We ran WC on BeGaAlSe4 (I-4) and found that its calculated largest energy gap near the Fermi level is 1.711 eV and its calculated gap between the highest occupied and lowest unoccupied levels is 1.711 eV.